intermetallic Pt3Ni5 (space group P4/mmm) was studied in r2SCAN, where its transverse speed of sound in a polycrystal equals 2.540 km/s and its elastic Debye temperature equals 364.9 K. Within MS1, a slab model of the (001) surface of niobium gallium fluoride (NbGaF6) (ca. 13 Å thick, in the ordered crystal's own setting) is found to have an electron affinity of 4.38 eV.